Calculated properties

DFT-r2SCAN predicts that YCu2Ni2In [Imm2] (1 + 1 superlattice) has a mean distance from Cu to its 6 nearest neighbours of 2.500 Å.
DFT-r2SCAN predicts that SrNiCuAu [Pm, no. 6] (1 + 1 superlattice) has a mean distance from Cu to its 6 nearest neighbours of 2.520 Å and a mean distance from Au to its 6 nearest neighbours of 2.583 Å.